{"compound": "hydroxylated (-111) surface of monoclinic ZrO2, with 4.5 bridging OH groups per nm²", "system": "reaction O-[C5H13O2Si]* + MoO2Cl2 → O-MoOCl2(O[C5H13O2Si])* at a full inhibitor layer of trimethoxy(propyl)silane (bound by Si(nPr)(OMe)3 + H* → SiC5H13O2* + CH4O; 2.3 per nm²), cell footprint 1.33 nm²", "method": "r2SCAN+rVV10", "remark": "not checked against measurements; other bonds change too", "reaction energy (from the separated reactants to the adsorbed products) [eV]": -0.45}
{"compound": "reaction Ru(cyclo[C(C(CH3)2)CHCHC(CH3)CHCH])(chd)* → Ru(chd)* + cyclo[C(C(CH3)2)CHCHC(CH3)CHCH]* on Ru(10-11)", "system": "chd: 1,3-cyclohexadiene", "method": "r2SCAN+rVV10//rev-vdW-DF2", "remark": "this method puts whole depositions too far uphill", "reaction energy (each species adsorbed separately) [eV]": -0.87}
{"compound": "Si(111) with one F on each top Si atom", "system": "etch step (*Si)SiF3 → *SiF + SiF2(g) (SiF2 leaving; once the site has reacted with 2 F2), simulation cell with a 1.15 nm² cross-section parallel to the surface", "method": "HSE06-D3(BJ)//r2SCAN+rVV10 with a ωB97M-V cluster correction", "remark": "not checked against measurements; an adsorbed atom starts beneath the surface", "reaction energy (to the adsorbed products, before desorption) [eV]": 1.21}
{"compound": "CH3Br(a) → CH3(a) + Br(a) on TiN(100)-N/Ti", "method": "optB88-vdW//rev-vdW-DF2", "remark": "not checked against measurements", "reaction energy (each species adsorbed separately) [eV]": -1.56}
{"compound": "surface reaction cyclo[CH2CH2CH2CH2CHCH](ads) → cyclo[CH2CH2CH2CHCHCH](ads) + H(ads) on Cu(111)", "method": "optB88-vdW//rev-vdW-DF2", "remark": "not checked against measurements", "reaction energy (each species adsorbed separately) [eV]": 0.65}
{"compound": "step from cyclo[C(CHCH)CHCHCHCHCH]* and O* (initial state) to cyclo[C(CHCH)CCHCHCHCH]* and OH* (final state) on the Mo(321) facet", "method": "rev-vdW-DF2", "remark": "not checked against measurements", "reaction energy (each species adsorbed separately) [eV]": 0.58}
{"compound": "elementary step IrF6* + H* → IrF5* + HF* on Al/Ir-terminated IrAl(110)", "method": "r2SCAN+rVV10//rev-vdW-DF2", "remark": "this method puts whole depositions too far uphill; the surface itself rearranges", "reaction energy (each species adsorbed separately) [eV]": -0.84}
{"compound": "a-SiO2 with a surface OH coverage of 4.1 per nm²", "system": "reaction C5H15N2OSi* + H* → C5H16N2OSi at a full inhibitor layer of tris(dimethylamino)(methyl)silane (bound by SiMe(NMe2)3 + H* → SiC5H15N2* + C2H7N; 1.4 per nm²), cell footprint 1.45 nm²", "method": "r2SCAN+rVV10", "remark": "this method missed its lab check on layers' densities and losses; one patch of a glass that a learned potential made; the slab has a lower form", "reaction energy (to the separated products) [eV]": 5.09}
{"compound": "Al(C2H5)2* → Al(C2H5)* + C2H5* on Al-terminated Al3Ta(110)", "method": "RPBE//rev-vdW-DF2", "remark": "this method puts whole depositions too far uphill", "reaction energy (each species adsorbed separately) [eV]": 0.13}
{"compound": "WF4* → WF3* + F* on W(110)", "method": "r2SCAN+rVV10//rev-vdW-DF2", "remark": "this method puts whole depositions too far uphill", "reaction energy (each species adsorbed separately) [eV]": -0.26}
{"compound": "splitting of chemisorbed PH2 into adsorbed PH and a hydrogen adatom on Al-terminated RuAl(100)", "method": "optB88-vdW//rev-vdW-DF2", "remark": "not checked against measurements", "reaction energy (each species adsorbed separately) [eV]": 0.04}
{"compound": "C2H2 + O → CHC + OH reaction with all species adsorbed on Ir(111)", "method": "r2SCAN+rVV10//rev-vdW-DF2", "remark": "not checked against measurements", "reaction energy (each species adsorbed separately) [eV]": 0.75}
{"compound": "H-covered Si(001)-2×1, with one As atom as the first atom's partner in its dimer", "system": "reaction H* + H* → H2(g) (recombinative desorption) at neighbouring atoms of two dimers in one row (Si-H and Si-H), no H on As, 2.36 nm² cell", "method": "HSE06-D3(BJ)//r2SCAN+rVV10", "remark": "not checked against measurements", "reaction energy (to the separated products) [eV]": 2.35, "reaction energy (to the adsorbed products, before desorption) [eV]": 2.27, "desorption energy of the gaseous product [eV]": 0.08}
{"compound": "reaction H2O* + O* → 2 OH* on Ni-terminated δ-Ni2Si(100) (axes b < a < c)", "method": "r2SCAN+rVV10//rev-vdW-DF2", "remark": "not checked against measurements", "reaction energy (each species adsorbed separately) [eV]": -0.44}
{"compound": "a-Al2O3 with a surface OH coverage of 7.2 per nm²", "system": "reaction OH* + Hacac → acac* + H2O (Hacac = acetylacetone (enol)), cell footprint 1.11 nm²", "method": "rev-vdW-DF2//r2SCAN+rVV10", "remark": "not checked against measurements; one patch of a glass that a learned potential made; other bonds change too; the slab has a lower form", "reaction energy (from the separated reactants to the adsorbed products) [eV]": -0.91, "reaction energy (from the separated reactants to the separated products) [eV]": -0.13, "desorption energy of the gaseous product [eV]": 0.77}